Task: estimate the LDA result for TiNb4 (I4/m, #87) (lattice fixed to that of TiMo4).
Answer: DOS within ~0.2 eV of E_F 1.406 states/eV per atom

Q: What does r²SCAN+rVV10 give for cadmium metasilicate (Pmma, #51)?
A: The ρ is 5.074 g/cm^3, the mean nearest-neighbour (NN) spacing is 1.737 Å, the cell parameter a is 9.926 Å, the unit-cell parameter b is 2.997 Å, the c is 4.148 Å and the mean Cd-site bond distance (CN = 4) is 2.170 Å.
As measured, CdSiO3 (rhombic) has a density of 4.93 g/cm³.

Q: What does r2SCAN give for Hg6Se5Te (P-3m1, #164) (remark: doubtful)?
A: The formation energy per atom is -0.1 eV per atom.

Task: estimate the evGW0@r²SCAN result for TiRuO3 (R3c, #161).
Answer: calculated band gap E_g 1.1 eV

Task: estimate the PET-OMAD-S (machine-learned potential) result for Ir2SbAsS2 (P21) (+4.5% shear strain between [100] and [010]).
Answer: E_strained − E_unstrained 8.652 meV per atom and shear stress 3.614 GPa

Q: What does r²SCAN+D3(BJ) give for ReW3S4Te4 (Pm, #6)?
A: The ρ is 8.751 g/cm^3, the mean nearest-neighbour (NN) spacing is 2.501 Å, the cell parameter a is 5.770 Å, the unit-cell parameter b is 3.327 Å, the c is 13.60 Å and the conventional unit cell angle β is 90.26 degrees.

Q: What does r2SCAN give for BaFeSbO6 (P312) (spins alternating (10-11) planes)?
A: The ρ is 5.180 g/cm^3 and the mean nearest-neighbour (NN) spacing is 1.969 Å.

Task: estimate the MACE-MPA-0 (machine-learned potential) result for Ba2GeO4 (Ama2).
Answer: incompressibility 61 GPa

Q: What does r²SCAN+rVV10 give for AgCuSe6 (C2/m, #12) (+2% (100) biaxial strain)?
A: The calculated band gap E_g is 0.0 eV.

Task: estimate the PBEsol result for Sc5Sb4S (I4/mmm, #139).
Answer: softest optical mode frequency at q = 0 (negative if unstable) 42.07 cm⁻¹

Task: estimate the HSE06 result for CaFeOSe (P2_1, #4).
Answer: net magnetization 0.0 μ_B/atom

Q: What does r2SCAN give for Fe5Sn (P-3m1, #164)?
A: The formation energy per atom is 0.0 eV per atom.